According to r²SCAN, the (105) facet of tetragonal Cu₂CdSiS₄ (I4̄2m, no. 121) (outermost layer Cu, subsurface S and Cd, from the bulk band edges) has an EA of 3.81 eV.